Computed values

* amorphous In-Ga-Zn oxide (In:Ga:Zn = 3:1:1), O atom (neighbours Ga at 1.92 Å (which has 5 O), In at 2.08 Å (4 O), Zn at 2.09 Å (5 O), In at 2.22 Å (6 O)), defect-free, quenched sample 8, 1 eV broadening, energy scale calibrated to ZnO's measured peak: r2SCAN with half a core hole (remark: such values missed their lab check; a learned potential made the glass) onset energy of the oxygen K-edge NEXAFS spectrum at the 0.25 Mb level 531.89 eV, O K-edge XAS centroid (528–548 eV) 538.73 eV, X-ray absorption peak energy E_p (O K edge, 1st of 3 peaks) 535.0 eV, position of the 2nd of 3 oxygen K-edge absorption peaks 537.5 eV, O K-edge XAS peak energy E_peak (3rd of 3) 542.0 eV
* a-In–Ga–Zn–O with cation ratio In:Ga:Zn = 1:1:2, hydroxyl's O at interstitial H (charge +1): r2SCAN with a full core hole (remark: such values missed their lab check; a learned potential made the glass; some sites include a lasting rearrangement of the glass) mean O K-edge leading-edge position at 0.25 Mb for the 3 sites with 1 In and 1 Ga in the first coordination shell (1 eV broadening, calibrated to the experimental ZnO peak position) 533.19 eV, onset energy E_onset of the O K absorption edge at 0.25 Mb (average of the 3 sites with a first coordination shell of 1 In, 1 Ga and 1 Zn, 1 eV broadening, calibrated against the measured ZnO peak) 534.01 eV, mean O K-edge leading-edge position at 0.25 Mb for the 9 sites with 1 In and 2 Zn in the first coordination shell (1 eV broadening, calibrated to the experimental ZnO peak position) 533.54 eV, mean O K-edge NEXAFS onset of the 3 sites having 3 Zn as bonded neighbours (threshold of 0.25 Mb, spectra broadened by 1 eV and calibrated to the experimental peak of ZnO) 533.43 eV, normalized first moment of the O K-edge absorption spectrum over 528–548 eV (1 eV broadening, calibrated to the measured ZnO peak, 34-site average) 539.37 eV, center of gravity of the O K-edge absorption spectrum between 528 and 548 eV (broadened by 1 eV, calibrated against the measured peak of ZnO, lowest of 34 sites) 539.04 eV
* amorphous Ga-Zn oxide (Ga:Zn = 5:1), O atom (neighbours Ga at 1.91 Å (which has 4 O), Ga at 1.92 Å (4 O), Ga at 1.95 Å (5 O); 1.63 Å from the defect) at an O vacancy (charge +2; the missing O was bonded to 2 Ga and 1 Zn; nearest metals Ga at 1.8 Å, Zn at 2.4 Å, Ga at 2.5 Å, Ga at 3.2 Å and Ga at 3.5 Å), 1 eV broadening, energy scale calibrated to ZnO's measured peak: r2SCAN with a full core hole (remark: such values missed their lab check; a learned potential made the glass) onset energy of the oxygen K-edge NEXAFS spectrum at the 0.25 Mb level 532.50 eV, O K-edge XAS centroid (528–548 eV) 538.75 eV, X-ray absorption peak energy E_p (O K edge, 1st of 3 peaks) 534.0 eV, position of the 2nd of 3 oxygen K-edge absorption peaks 537.2 eV, O K-edge XAS peak energy E_peak (3rd of 3) 540.3 eV
* In2O3 with an amorphous structure, O atom (neighbours In at 2.17 Å (which has 6 O), In at 2.18 Å (6 O), In at 2.29 Å (6 O), In at 2.37 Å (6 O)), pristine structure from quench run 5, 1 eV line broadening, absolute energy scale set by the measured peak of ZnO: r2SCAN with half a core hole (remark: such values missed their lab check; a learned potential made the glass) onset energy of the oxygen K-edge NEXAFS spectrum at the 0.25 Mb level 530.79 eV, O K-edge XAS centroid (528–548 eV) 538.08 eV, X-ray absorption peak energy E_p (O K edge, 1st of 2 peaks) 532.9 eV, position of the 2nd of 2 oxygen K-edge absorption peaks 537.4 eV
* amorphous InGaZnO4 (cooled at 270 K/ps), O atom (of a hydroxyl; neighbours Ga at 1.89 Å (which has 5 O), In at 2.27 Å (6 O), Ga at 2.31 Å (5 O); H at 1.002 Å; 1.0 Å from the defect) at interstitial H (charge +1; as a hydroxyl; nearest metals Ga at 2.5 Å, Ga at 2.6 Å, Ga at 2.7 Å, In at 2.8 Å and Zn at 2.8 Å), 1 eV broadening, energy scale calibrated to ZnO's measured peak: r2SCAN with a full core hole (remark: such values missed their lab check; a learned potential made the glass) onset energy of the oxygen K-edge NEXAFS spectrum at the 0.25 Mb level 533.81 eV, O K-edge XAS centroid (528–548 eV) 539.55 eV, X-ray absorption peak energy E_p (O K edge, 1st of 2 peaks) 535.4 eV, position of the 2nd of 2 oxygen K-edge absorption peaks 538.9 eV
* amorphous In-Zn mixed oxide with a molar In-to-Zn ratio of 1:1, mean spectrum of 8 random O atoms, pristine structure from quench run 7, 1 eV line broadening, absolute energy scale set by the measured peak of ZnO: LAK with a full core hole on r2SCAN geometries (remark: such values missed their lab check; a learned potential made the glass) onset energy of the oxygen K-edge NEXAFS spectrum at the 0.25 Mb level 531.37 eV, O K-edge XAS centroid (528–548 eV) 538.36 eV, X-ray absorption peak energy E_p (O K edge, 1st of 2 peaks) 533.8 eV, position of the 2nd of 2 oxygen K-edge absorption peaks 537.3 eV
* a-In–Ga–Zn–O with cation ratio In:Ga:Zn = 2:1:3, O atom (neighbours Zn at 1.98 Å (which has 4 O), In at 2.05 Å (4 O), In at 2.22 Å (6 O); 2.28 Å from the defect) at an O vacancy (charge +2; the missing O was bonded to 3 In and 1 Zn; nearest metals Zn at 2.1 Å, In at 2.2 Å, In at 2.4 Å, In at 2.6 Å and In at 3.5 Å), 1 eV smearing, energy calibration from the experimental ZnO peak position: r2SCAN with a full core hole (remark: such values missed their lab check; a learned potential made the glass; includes a lasting rearrangement of the glass) onset energy of the oxygen K-edge NEXAFS spectrum at the 0.25 Mb level 531.15 eV, O K-edge XAS centroid (528–548 eV) 538.17 eV, X-ray absorption peak energy E_p (O K edge, 1st of 4 peaks) 532.4 eV, position of the 2nd of 4 oxygen K-edge absorption peaks 534.3 eV, O K-edge XAS peak energy E_peak (3rd of 4) 539.9 eV, photon energy of the 4th of 4 absorption maxima at the oxygen K edge 545.7 eV
* a-In–Ga–Zn–O with cation ratio In:Ga:Zn = 1:3:2, O atom (of those within 4 Å) whose 1s level changes most at an O vacancy (charge +2): LAK with a full core hole on r2SCAN geometries (remark: such values missed their lab check; a learned potential made the glass; some sites include a lasting rearrangement of the glass) mean O K-edge leading-edge position at 0.25 Mb for the 5 sites with 1 In and 2 Ga in the first coordination shell (1 eV broadening, calibrated to the experimental ZnO peak position) 531.98 eV, onset energy E_onset of the O K absorption edge at 0.25 Mb (average of the 6 sites with a first coordination shell of 1 In, 2 Ga and 1 Zn, 1 eV broadening, calibrated against the measured ZnO peak) 532.29 eV, onset energy E_onset of the O K absorption edge at 0.25 Mb (average of the 3 sites with a first coordination shell of 1 In, 1 Ga and 1 Zn, 1 eV broadening, calibrated against the measured ZnO peak) 531.58 eV, onset energy E_onset of the O K absorption edge at 0.25 Mb (average of the 3 sites with a first coordination shell of 1 In, 1 Ga and 2 Zn, 1 eV broadening, calibrated against the measured ZnO peak) 532.19 eV, normalized first moment of the O K-edge absorption spectrum over 528–548 eV (1 eV broadening, calibrated to the measured ZnO peak, 33-site average) 538.51 eV, center of gravity of the O K-edge absorption spectrum between 528 and 548 eV (broadened by 1 eV, calibrated against the measured peak of ZnO, lowest of 33 sites) 538.08 eV
* amorphous Ga-Zn mixed oxide with a molar Ga-to-Zn ratio of 1:1, O atom (neighbours Ga at 1.88 Å (which has 5 O), Zn at 1.96 Å (5 O), Zn at 2.00 Å (4 O), Zn at 2.13 Å (5 O)), pristine structure from quench run 3, 1 eV line broadening, absolute energy scale set by the measured peak of ZnO: LAK with a full core hole on r2SCAN geometries (remark: such values missed their lab check; a learned potential made the glass) onset energy of the oxygen K-edge NEXAFS spectrum at the 0.25 Mb level 532.29 eV, O K-edge XAS centroid (528–548 eV) 538.92 eV, X-ray absorption peak energy E_p (O K edge, 1st of 2 peaks) 534.4 eV, position of the 2nd of 2 oxygen K-edge absorption peaks 540.0 eV
* amorphous In-Zn mixed oxide with a molar In-to-Zn ratio of 2:1, O atom (neighbours Zn at 1.98 Å (which has 4 O), In at 2.11 Å (5 O), In at 2.16 Å (5 O), In at 2.22 Å (5 O)), pristine structure from quench run 4, 1 eV line broadening, absolute energy scale set by the measured peak of ZnO: LAK with a full core hole on r2SCAN geometries (remark: such values missed their lab check; a learned potential made the glass) onset energy of the oxygen K-edge NEXAFS spectrum at the 0.25 Mb level 531.95 eV, O K-edge XAS centroid (528–548 eV) 538.20 eV, X-ray absorption peak energy E_p (O K edge, 1st of 2 peaks) 533.4 eV, position of the 2nd of 2 oxygen K-edge absorption peaks 538.4 eV
* amorphous In-Ga mixed oxide with a molar In-to-Ga ratio of 1:5, O atom (neighbours Ga at 1.91 Å (which has 4 O), Ga at 2.00 Å (5 O), In at 2.18 Å (5 O), In at 2.33 Å (6 O)), pristine structure from quench run 5, 1 eV line broadening, absolute energy scale set by the measured peak of ZnO: r2SCAN with half a core hole (remark: such values missed their lab check; a learned potential made the glass) onset energy of the oxygen K-edge NEXAFS spectrum at the 0.25 Mb level 532.60 eV, O K-edge XAS centroid (528–548 eV) 538.73 eV, X-ray absorption peak energy E_p (O K edge, 1st of 4 peaks) 534.4 eV, position of the 2nd of 4 oxygen K-edge absorption peaks 537.8 eV, O K-edge XAS peak energy E_peak (3rd of 4) 539.2 eV, photon energy of the 4th of 4 absorption maxima at the oxygen K edge 542.8 eV
* amorphous In-Zn oxide (In:Zn = 1:5), O atom (neighbours Zn at 2.00 Å (which has 4 O), Zn at 2.00 Å (3 O), Zn at 2.14 Å (4 O), In at 2.22 Å (6 O); 3.25 Å from the defect) at an O vacancy (charge 0; the missing O was bonded to 4 Zn; nearest metals Zn at 1.6 Å, Zn at 1.8 Å, Zn at 1.8 Å, Zn at 2.2 Å and Zn at 2.7 Å), 1 eV broadening, energy scale calibrated to ZnO's measured peak: r2SCAN with half a core hole (remark: such values missed their lab check; a learned potential made the glass; it may ionize in a larger cell) onset energy of the oxygen K-edge NEXAFS spectrum at the 0.25 Mb level 531.10 eV, O K-edge XAS centroid (528–548 eV) 538.48 eV, X-ray absorption peak energy E_p (O K edge, 1st of 3 peaks) 534.0 eV, position of the 2nd of 3 oxygen K-edge absorption peaks 537.0 eV, O K-edge XAS peak energy E_peak (3rd of 3) 543.4 eV
* amorphous In-Ga-Zn oxide (In:Ga:Zn = 1:4:1), O atom (neighbours Ga at 1.89 Å (which has 4 O), Ga at 1.89 Å (4 O), In at 2.27 Å (5 O), Zn at 2.43 Å (5 O)), defect-free, quenched sample 2, 1 eV broadening, energy scale calibrated to ZnO's measured peak: r2SCAN with half a core hole (remark: such values missed their lab check; a learned potential made the glass) onset energy of the oxygen K-edge NEXAFS spectrum at the 0.25 Mb level 532.66 eV, O K-edge XAS centroid (528–548 eV) 538.70 eV, X-ray absorption peak energy E_p (O K edge, 1st of 3 peaks) 535.2 eV, position of the 2nd of 3 oxygen K-edge absorption peaks 538.0 eV, O K-edge XAS peak energy E_peak (3rd of 3) 540.8 eV
* a-In–Ga–Zn–O with cation ratio In:Ga:Zn = 3:1:2, random O atom, in the absence of defects: LAK with a full core hole on r2SCAN geometries (remark: such values missed their lab check; a learned potential made the glass) mean O K-edge leading-edge position at 0.25 Mb for the 5 sites with 2 In and 1 Zn in the first coordination shell (1 eV broadening, calibrated to the experimental ZnO peak position) 531.21 eV, mean O K-edge leading-edge position at 0.25 Mb for the 4 sites with 2 In and 2 Zn in the first coordination shell (1 eV broadening, calibrated to the experimental ZnO peak position) 531.55 eV, mean O K-edge NEXAFS onset of the 5 sites having 3 In as bonded neighbours (threshold of 0.25 Mb, spectra broadened by 1 eV and calibrated to the experimental peak of ZnO) 531.29 eV, mean O K-edge leading-edge position at 0.25 Mb for the 3 sites with 3 In and 1 Ga in the first coordination shell (1 eV broadening, calibrated to the experimental ZnO peak position) 531.59 eV, mean O K-edge leading-edge position at 0.25 Mb for the 11 sites with 3 In and 1 Zn in the first coordination shell (1 eV broadening, calibrated to the experimental ZnO peak position) 531.70 eV, onset energy E_onset of the O K absorption edge at 0.25 Mb (average of the 7 sites with a first coordination shell of 1 In, 1 Ga and 1 Zn, 1 eV broadening, calibrated against the measured ZnO peak) 531.91 eV
* amorphous In-Zn mixed oxide with a molar In-to-Zn ratio of 1:3, O atom (neighbours Zn at 1.91 Å (which has 3 O), In at 2.11 Å (6 O), Zn at 2.13 Å (4 O), Zn at 2.18 Å (4 O); 2.73 Å from the defect) at an O vacancy (charge +2; the missing O was bonded to 4 Zn; nearest metals Zn at 1.5 Å, Zn at 1.9 Å, Zn at 2.8 Å, Zn at 2.9 Å and Zn at 3.0 Å), 1 eV smearing, energy calibration from the experimental ZnO peak position: r2SCAN with a full core hole (remark: such values missed their lab check; a learned potential made the glass; includes a lasting rearrangement of the glass) onset energy of the oxygen K-edge NEXAFS spectrum at the 0.25 Mb level 531.79 eV, O K-edge XAS centroid (528–548 eV) 538.13 eV, X-ray absorption peak energy E_p (O K edge, 1st of 2 peaks) 534.2 eV, position of the 2nd of 2 oxygen K-edge absorption peaks 545.3 eV
* amorphous In-Ga mixed oxide with a molar In-to-Ga ratio of 3:1, O atom (neighbours Ga at 1.91 Å (which has 4 O), Ga at 2.06 Å (5 O), In at 2.24 Å (6 O), In at 2.30 Å (5 O); 2.44 Å from the defect) at an O vacancy (charge 0; the missing O was bonded to 2 In and 1 Ga; nearest metals In at 1.9 Å, In at 2.1 Å, Ga at 2.1 Å, In at 3.4 Å and In at 3.5 Å), 1 eV smearing, energy calibration from the experimental ZnO peak position: r2SCAN with half a core hole (remark: such values missed their lab check; a learned potential made the glass; it may ionize in a larger cell) onset energy of the oxygen K-edge NEXAFS spectrum at the 0.25 Mb level 531.08 eV, O K-edge XAS centroid (528–548 eV) 538.57 eV, X-ray absorption peak energy E_p (O K edge, 1st of 4 peaks) 532.8 eV, position of the 2nd of 4 oxygen K-edge absorption peaks 536.4 eV, O K-edge XAS peak energy E_peak (3rd of 4) 539.4 eV, photon energy of the 4th of 4 absorption maxima at the oxygen K edge 546.2 eV
* a-In–Ga–Zn–O with cation ratio In:Ga:Zn = 3:2:1, O atom (neighbours Ga at 1.82 Å (which has 4 O), In at 2.11 Å (6 O), In at 2.22 Å (6 O)), pristine structure from quench run 7, 1 eV line broadening, absolute energy scale set by the measured peak of ZnO: r2SCAN with half a core hole (remark: such values missed their lab check; a learned potential made the glass) onset energy of the oxygen K-edge NEXAFS spectrum at the 0.25 Mb level 531.64 eV, O K-edge XAS centroid (528–548 eV) 538.64 eV, X-ray absorption peak energy E_p (O K edge, 1st of 3 peaks) 533.9 eV, position of the 2nd of 3 oxygen K-edge absorption peaks 537.5 eV, O K-edge XAS peak energy E_peak (3rd of 3) 545.1 eV
* amorphous In-Ga-Zn oxide (In:Ga:Zn = 1:2:1), O atom (of a hydroxyl; neighbours Ga at 1.93 Å (which has 5 O), Ga at 1.93 Å (4 O); H at 0.970 Å; 0.97 Å from the defect) at interstitial H (charge +1; as a hydroxyl; nearest metals Ga at 2.5 Å, Ga at 2.5 Å, Zn at 2.9 Å, In at 3.0 Å and In at 4.0 Å), 1 eV broadening, energy scale calibrated to ZnO's measured peak: LAK with a full core hole on r2SCAN geometries (remark: such values missed their lab check; a learned potential made the glass; includes a lasting rearrangement of the glass) onset energy of the oxygen K-edge NEXAFS spectrum at the 0.25 Mb level 533.85 eV, O K-edge XAS centroid (528–548 eV) 539.25 eV, X-ray absorption peak energy E_p (O K edge, 1st of 2 peaks) 536.2 eV, position of the 2nd of 2 oxygen K-edge absorption peaks 538.9 eV
* amorphous In-Ga-Zn oxide (In:Ga:Zn = 10:1:1), O atom (neighbours Zn at 2.05 Å (which has 4 O), In at 2.07 Å (5 O), In at 2.22 Å (6 O), In at 2.40 Å (6 O)), defect-free, quenched sample 6, 1 eV broadening, energy scale calibrated to ZnO's measured peak: r2SCAN with half a core hole (remark: such values missed their lab check; a learned potential made the glass) onset energy of the oxygen K-edge NEXAFS spectrum at the 0.25 Mb level 531.36 eV, O K-edge XAS centroid (528–548 eV) 538.45 eV, X-ray absorption peak energy E_p (O K edge, 1st of 3 peaks) 533.7 eV, position of the 2nd of 3 oxygen K-edge absorption peaks 537.4 eV, O K-edge XAS peak energy E_peak (3rd of 3) 547.2 eV
* amorphous In-Ga-Zn oxide (In:Ga:Zn = 1:3:6), O atom (neighbours Ga at 1.88 Å (which has 4 O), Zn at 2.00 Å (4 O), Zn at 2.04 Å (4 O), Zn at 2.10 Å (4 O)), defect-free, quenched sample 7, 1 eV broadening, energy scale calibrated to ZnO's measured peak: LAK with a full core hole on r2SCAN geometries (remark: such values missed their lab check; a learned potential made the glass) onset energy of the oxygen K-edge NEXAFS spectrum at the 0.25 Mb level 532.44 eV, O K-edge XAS centroid (528–548 eV) 538.49 eV, position of the only O K-edge absorption peak 536.6 eV
* amorphous In-Zn oxide (In:Zn = 1:2), O atom (neighbours Zn at 1.88 Å (which has 4 O), In at 2.10 Å (5 O), In at 2.13 Å (5 O)), defect-free, quenched sample 4, 1 eV broadening, energy scale calibrated to ZnO's measured peak: LAK with a full core hole on r2SCAN geometries (remark: such values missed their lab check; a learned potential made the glass) onset energy of the oxygen K-edge NEXAFS spectrum at the 0.25 Mb level 531.61 eV, O K-edge XAS centroid (528–548 eV) 538.18 eV, X-ray absorption peak energy E_p (O K edge, 1st of 2 peaks) 533.3 eV, position of the 2nd of 2 oxygen K-edge absorption peaks 539.0 eV
* a-In–Ga–Zn–O with cation ratio In:Ga:Zn = 4:1:1, O atom (of a hydroxyl; neighbours In at 2.11 Å (which has 6 O), In at 2.29 Å (6 O), In at 2.38 Å (6 O); H at 0.980 Å; 0.98 Å from the defect) at interstitial H (charge +1; as a hydroxyl; nearest metals In at 2.4 Å, In at 2.6 Å, In at 2.7 Å, Ga at 2.8 Å and Ga at 2.8 Å), 1 eV smearing, energy calibration from the experimental ZnO peak position: r2SCAN with a full core hole (remark: such values missed their lab check; a learned potential made the glass; includes a lasting rearrangement of the glass) onset energy of the oxygen K-edge NEXAFS spectrum at the 0.25 Mb level 533.32 eV, O K-edge XAS centroid (528–548 eV) 539.43 eV, X-ray absorption peak energy E_p (O K edge, 1st of 2 peaks) 535.2 eV, position of the 2nd of 2 oxygen K-edge absorption peaks 539.5 eV
* amorphous Ga-Zn mixed oxide with a molar Ga-to-Zn ratio of 1:2, O atom (neighbours Ga at 1.84 Å (which has 4 O), Ga at 1.88 Å (4 O), Zn at 1.95 Å (4 O)), pristine structure from quench run 4, 1 eV line broadening, absolute energy scale set by the measured peak of ZnO: r2SCAN with a full core hole (remark: such values missed their lab check; a learned potential made the glass) onset energy of the oxygen K-edge NEXAFS spectrum at the 0.25 Mb level 532.77 eV, O K-edge XAS centroid (528–548 eV) 538.50 eV, position of the only O K-edge absorption peak 535.1 eV
* amorphous In-Ga-Zn oxide (In:Ga:Zn = 4:2:3), O atom (neighbours Ga at 1.85 Å (which has 4 O), Ga at 1.86 Å (4 O), In at 2.19 Å (6 O)), defect-free, quenched sample 5, 1 eV broadening, energy scale calibrated to ZnO's measured peak: r2SCAN with half a core hole (remark: such values missed their lab check; a learned potential made the glass) onset energy of the oxygen K-edge NEXAFS spectrum at the 0.25 Mb level 532.56 eV, O K-edge XAS centroid (528–548 eV) 539.03 eV, X-ray absorption peak energy E_p (O K edge, 1st of 2 peaks) 536.1 eV, position of the 2nd of 2 oxygen K-edge absorption peaks 539.1 eV
* a-In–Ga–Zn–O with cation ratio In:Ga:Zn = 5:1:6, O atom (neighbours In at 2.09 Å (which has 6 O), In at 2.10 Å (6 O), In at 2.23 Å (6 O)), pristine structure from quench run 6, 1 eV line broadening, absolute energy scale set by the measured peak of ZnO: r2SCAN with half a core hole (remark: such values missed their lab check; a learned potential made the glass) onset energy of the oxygen K-edge NEXAFS spectrum at the 0.25 Mb level 530.96 eV, O K-edge XAS centroid (528–548 eV) 538.23 eV, X-ray absorption peak energy E_p (O K edge, 1st of 4 peaks) 533.0 eV, position of the 2nd of 4 oxygen K-edge absorption peaks 536.1 eV, O K-edge XAS peak energy E_peak (3rd of 4) 538.6 eV, photon energy of the 4th of 4 absorption maxima at the oxygen K edge 545.0 eV
* amorphous In-Ga mixed oxide with a molar In-to-Ga ratio of 2:1, O atom (neighbours Ga at 2.00 Å (which has 5 O), In at 2.11 Å (6 O), In at 2.16 Å (6 O), In at 2.21 Å (5 O)), pristine structure from quench run 7, 1 eV line broadening, absolute energy scale set by the measured peak of ZnO: LAK with a full core hole on r2SCAN geometries (remark: such values missed their lab check; a learned potential made the glass) onset energy of the oxygen K-edge NEXAFS spectrum at the 0.25 Mb level 531.75 eV, O K-edge XAS centroid (528–548 eV) 538.86 eV, X-ray absorption peak energy E_p (O K edge, 1st of 3 peaks) 533.9 eV, position of the 2nd of 3 oxygen K-edge absorption peaks 537.3 eV, O K-edge XAS peak energy E_peak (3rd of 3) 540.1 eV
* a-In–Ga–Zn–O with cation ratio In:Ga:Zn = 2:1:1, O atom (neighbours Ga at 1.97 Å (which has 4 O), Ga at 1.99 Å (4 O), Zn at 2.11 Å (4 O), In at 2.30 Å (6 O); 2.21 Å from the defect) at an O vacancy (charge +2; the missing O was bonded to 1 In, 1 Ga and 1 Zn; nearest metals Ga at 2.1 Å, Zn at 2.1 Å, In at 2.3 Å, In at 3.7 Å and In at 3.8 Å), 1 eV smearing, energy calibration from the experimental ZnO peak position: r2SCAN with a full core hole (remark: such values missed their lab check; a learned potential made the glass) onset energy of the oxygen K-edge NEXAFS spectrum at the 0.25 Mb level 532.09 eV, O K-edge XAS centroid (528–548 eV) 538.43 eV, X-ray absorption peak energy E_p (O K edge, 1st of 2 peaks) 534.4 eV, position of the 2nd of 2 oxygen K-edge absorption peaks 543.6 eV
* amorphous In-Ga oxide (In:Ga = 1:2), O atom (neighbours Ga at 1.91 Å (which has 5 O), In at 2.07 Å (5 O), In at 2.15 Å (7 O)), defect-free, quenched sample 3, 1 eV broadening, energy scale calibrated to ZnO's measured peak: r2SCAN with a full core hole (remark: such values missed their lab check; a learned potential made the glass) onset energy of the oxygen K-edge NEXAFS spectrum at the 0.25 Mb level 531.77 eV, O K-edge XAS centroid (528–548 eV) 538.67 eV, X-ray absorption peak energy E_p (O K edge, 1st of 3 peaks) 533.3 eV, position of the 2nd of 3 oxygen K-edge absorption peaks 536.4 eV, O K-edge XAS peak energy E_peak (3rd of 3) 538.2 eV
* amorphous Ga-Zn oxide (Ga:Zn = 1:5), O atom (neighbours Zn at 1.87 Å (which has 4 O), Zn at 1.91 Å (4 O), Zn at 2.01 Å (4 O), Zn at 2.02 Å (4 O)), defect-free, quenched sample 6, 1 eV broadening, energy scale calibrated to ZnO's measured peak: LAK with a full core hole on r2SCAN geometries (remark: such values missed their lab check; a learned potential made the glass) onset energy of the oxygen K-edge NEXAFS spectrum at the 0.25 Mb level 532.03 eV, O K-edge XAS centroid (528–548 eV) 538.68 eV, X-ray absorption peak energy E_p (O K edge, 1st of 2 peaks) 536.9 eV, position of the 2nd of 2 oxygen K-edge absorption peaks 541.2 eV
* a-In–Ga–Zn–O with cation ratio In:Ga:Zn = 2:3:1, O atom (neighbours Ga at 1.84 Å (which has 4 O), In at 2.06 Å (6 O), Zn at 2.07 Å (5 O)), defect-free, quenched sample 5, rearranged to a lower-energy structure, broadened by 1 eV, energy axis aligned to the experimental ZnO peak: LAK with a full core hole on r2SCAN geometries (remark: such values missed their lab check; a learned potential made the glass) onset energy of the oxygen K-edge NEXAFS spectrum at the 0.25 Mb level 531.83 eV, O K-edge XAS centroid (528–548 eV) 538.73 eV, X-ray absorption peak energy E_p (O K edge, 1st of 4 peaks) 534.0 eV, position of the 2nd of 4 oxygen K-edge absorption peaks 537.2 eV, O K-edge XAS peak energy E_peak (3rd of 4) 544.6 eV, photon energy of the 4th of 4 absorption maxima at the oxygen K edge 546.9 eV
* a-In–Ga–Zn–O with cation ratio In:Ga:Zn = 1:1:4, hydroxyl's O at interstitial H (charge +1): r2SCAN with a full core hole (remark: such values missed their lab check; a learned potential made the glass; most sites include a lasting rearrangement of the glass) 23-site average of the O K-shell photoabsorption threshold E_th (0.25 Mb crossing, 1 eV smearing, calibrated to the experimental ZnO peak position) 533.60 eV, min E_onset of the O K edge (23 sites, σ_abs = 0.25 Mb, broadening 1 eV, aligned to exp. ZnO peak) 532.39 eV, highest site-resolved O K-edge NEXAFS onset (23 sites, threshold of 0.25 Mb, spectra broadened by 1 eV and calibrated to the experimental peak of ZnO) 534.19 eV, standard deviation (1σ) of the O K-edge absorption onset over 23 sites 0.43 eV, mean O K-edge leading-edge position at 0.25 Mb for the 4 sites with 1 Ga and 2 Zn in the first coordination shell (1 eV broadening, calibrated to the experimental ZnO peak position) 533.95 eV, mean O K-edge leading-edge position at 0.25 Mb for the 6 sites with 1 In and 2 Zn in the first coordination shell (1 eV broadening, calibrated to the experimental ZnO peak position) 533.54 eV
* amorphous Ga-Zn mixed oxide with a molar Ga-to-Zn ratio of 2:1, mean spectrum of 8 random O atoms, pristine structure from quench run 1, 1 eV line broadening, absolute energy scale set by the measured peak of ZnO: r2SCAN with half a core hole (remark: such values missed their lab check; a learned potential made the glass) onset energy of the oxygen K-edge NEXAFS spectrum at the 0.25 Mb level 532.84 eV, O K-edge XAS centroid (528–548 eV) 539.25 eV, position of the only O K-edge absorption peak 537.5 eV